Calculated properties

## C$_{12}$H$_{17}$NO$_4$S (P2$_1$, monoclinic)
r2SCAN+rVV10 results
average Bader volume of C: 9.0 Å^3
average Bader volume of H: 5.4 Å^3
average Bader volume of O: 16.7 Å^3
average Bader volume of N: 12.5 Å^3
average Bader volume of S: 30.0 Å^3

## La6AgSn (I4/mmm)
DFT (r2SCAN) results
interband ε$_2$ at 3 eV: 9.4
interband ε$_2$ at 5 eV: 3.8

## CaHfSb (P4/nmm, tetragonal)
r2SCAN+rVV10 results
EFG tensor eigenvalue V$_{zz}$ for Ca: -1.72 ×10²¹ V/m²
η$_Q$(Ca): 0.00
magnitude of e²qQ/h at the Ca site: 1.70 MHz
highest-frequency Ca NQR line: 0.364 MHz
EFG tensor eigenvalue V$_{zz}$ for Hf: 11.5 ×10²¹ V/m²
η$_Q$(Hf): 0.00

## Mg4Pt3Au (P4/mmm)
DFT (r2SCAN) results
DOS(E$_F$): 0.22 per eV per atom

## TiCo6P4 (P-6m2)
DFT (r2SCAN) results
average Bader volume of Ti: 9.7 Å^3
average Bader volume of Co: 9.8 Å^3
average Bader volume of P: 13.3 Å^3

## Ge$_{12}$Si$_{17}$P$_3$ (P1, triclinic)
DFT (r2SCAN) results
Ge 4s electron count per atom (filled states): 1.3
DOS-weighted average of E − E$_F$ over occupied Ge 4s states: -10.28 eV
Ge 4p electron count per atom (filled states): 2.7
DOS-weighted average of E − E$_F$ over occupied Ge 4p states: -4.76 eV
Si 3p electron count per atom (filled states): 2.7
DOS-weighted average of E − E$_F$ over occupied Si 3p states: -4.97 eV

## ordered Na$_{1.5}$Li$_{0.5}$PbO$_3$ (C2/m, monoclinic)
r2SCAN shifted to the HSE06 gap results
direct-transition absorption onset at α = 1 × 10⁴ cm⁻¹: 3.09 eV
theoretical absorption onset relative to the band gap: 0.36 eV
direct-transition absorption onset at α = 10 × 10⁴ cm⁻¹: 3.54 eV
α$_{dir}$(589 nm): 0.00 per μm
ideal solar conversion efficiency of a 0.5 micron thick PV cell without phonon-assisted absorption: 3.6 %

## ZnFeO(BO$_3$) (Pmc2$_1$, orthorhombic)
r2SCAN+U results
effective mass of electrons: 41.00 m_e

## Bi$_2$SeS$_2$ (Immm, orthorhombic)
r2SCAN+rVV10 results
ΔE(VB1–VB2): 0.57 eV

## C$_5$H$_6$ClCrNO$_3$ (Cc, monoclinic)
r2SCAN+rVV10 results
electron density-of-states effective mass: 18 m_e
electron effective density of states (Nc) at room temperature: 1.9e+21 per cm³
gap to the next-higher conduction band: 0.00 eV
hole effective mass: 24 m_e
hole DOS mass m$_{dh}$: 20 m_e
VB effective density of states at room temperature: 2.2e+21 per cm³

## C$_8$H$_{18}$Cl$_2$N$_2$O$_2$Zn (P-1, triclinic)
r2SCAN+rVV10 results
elastic stiffness C24: 0.8 GPa
elastic stiffness C25: -0.3 GPa
elastic stiffness C26: -1.7 GPa
elastic stiffness C34: -1.5 GPa
elastic stiffness C35: -0.2 GPa
elastic stiffness C36: 0.8 GPa

## Sr$_2$Sc$_2$O$_5$ (C2/m, monoclinic)
r2SCAN with spin–orbit coupling results
SOC-induced valence-band spin splitting: 0.00 meV
linear-in-k valence-band spin-splitting parameter: 0.00 eV Å
magnitude of the conduction-band spin splitting: 0.00 meV
linear spin-splitting coefficient of the conduction band: 0.00 eV Å

## BiMgIrO6 (P-31c)
DFT (r2SCAN) results
magnitude of the spin contribution to the iridium magnetic moment in the presence of SOC: 0.73 Bohr magnetons

## Mg3Zn2Al (Fd-3m)
DFT (r2SCAN) results
EFG tensor eigenvalue V$_{zz}$ for Mg: -0.80 ×10²¹ V/m²
η$_Q$(Mg): 0.09
magnitude of e²qQ/h at the Mg site: 3.86 MHz
highest-frequency Mg NQR line: 1.16 MHz
EFG tensor eigenvalue V$_{zz}$ for Zn: 1.75 ×10²¹ V/m²
η$_Q$(Zn): 0.00

## Cs2CaP2O6 (R-3m)
DFT (r2SCAN) results
volume per atom: 16.4 A^3/atom

## Rb2Ga2As2O (C2/m)
r2SCAN with spin–orbit coupling results
SOC-induced valence-band spin splitting: 0.00 meV
linear-in-k valence-band spin-splitting parameter: 0.00 eV Å
magnitude of the conduction-band spin splitting: 0.00 meV
linear spin-splitting coefficient of the conduction band: 0.00 eV Å